PET-OMAD-S (machine-learned potential) predicts that Mg6ZnGa (space group Pm-3, cubic) has an average volume per atom of 20 Å3/atom.

r²SCAN gives Be2Si2P3Bi (space group C2, monoclinic) a directionally averaged hole effective mass (harmonic mean) of 0.316 mₑ.

GGA-PBEsol predicts that Y3Ag2In (space group P4/mmm, tetragonal) has an average DOS within approximately ±0.2 eV of the Fermi level of 0.787 states/eV per atom, a polycrystalline shear modulus in the Voigt-Reuss-Hill approximation of 30.00 GPa, a Hill Young's modulus E_H of 78.98 GPa, a C11 of 96.60 GPa, a C12 of 55.05 GPa and a C13 of 61.03 GPa.

HSE predicts that ScHfIr2 (space group Cmmm, orthorhombic) (remark: doubtful: it includes the strain energy of another functional's geometry) has a formation energy from the elements of -1.1 eV per atom.

r²SCAN predicts that NaBiHf2O6 (space group Imm2, orthorhombic) (+2% strain along [001], no Poisson relaxation) has an E_strain of 3.453 meV atom⁻¹ and a uniaxial tensile stress (negative in compression) of 4.032 GPa.

r²SCAN predicts that chalcopyrite zinc silicon nitride ((110)-plane biaxial strain: -1%) has an E_strain of 2.927 meV atom⁻¹ and a mean in-plane stress σ_∥ (positive = tensile) of -4.629 GPa.

LDA predicts that AlGeSe (space group R-3m, rhombohedral) (in the unit cell of AlGeTe) has a calculated smallest valence-to-conduction band gap at the same k-point of 0.368 eV.

HSE gives Bi4S3OCl4 (space group P3m1) a calculated smallest valence-to-conduction band gap at the same k-point of 2.537 eV and a directionally averaged hole effective mass (harmonic mean) of 0.699 mₑ.

PBEsol+SOC predicts that kesterite Ag2ZnGeS4 (space group I-4, tetragonal) has a calculated smallest valence-to-conduction band gap at the same k-point of 0.917 eV. Experimentally, Ag2ZnGeS4 (tetragonal, I-42m) has a band gap of 2.5 eV.

HSE gives LuScSe2O6F2 (space group Pm) (remark: doubtful: the cell and its end members may not have kept one structure) an excess enthalpy over a mechanical mixture of P21/m ScSeO3F and P21/m LuSeO3F of 13.67 meV atom⁻¹.

HSE gives CuGeSbTe (space group R3m, rhombohedral) (+1.2% shear deformation between [0001] and [11-20]) an average DOS within approximately ±0.2 eV of the Fermi level of 0.094 states/eV per atom, an E_strain of 0.294 meV atom⁻¹ and a tangential stress of 0.288 GPa.

HSE gives V3Zn (space group Pm-3n, cubic) a lowest optical phonon frequency at Γ (imaginary shown as negative) of -107.1 1/cm.

r²SCAN predicts that TiAlC2 (space group P4/mmm, tetragonal) (in the unit cell of HfAlC2) has a nearest-neighbor distance averaged over all atoms of 2.230 Å and a mean distance d_avg of the 6 nearest atoms from the Ti site of 2.252 Å.

r²SCAN gives BaSn2O3 (space group C2/c) a directionally averaged hole effective mass (harmonic mean) of 0.731 mₑ.

GGA-PBEsol predicts that Mg3Ga (space group Pm-3m, cubic) (remark: without LO-TO splitting) has a highest-frequency Γ mode without LO–TO splitting of 274 1/cm.

HSE gives Ta2MoWC2 (space group P3m1, trigonal) a calculated band gap of 0.0 eV.